amorphous InGaZnO4, Ga atom (bonded to 4 O at 1.82 to 1.94 Å), defect-free, quenched sample 4
functional: r2SCAN meta-GGA
remark: such values missed their lab check; a learned potential made the glass
quadrupole coupling C_Q of ⁷¹Ga: 24.7 MHz
field-gradient asymmetry η: 0.46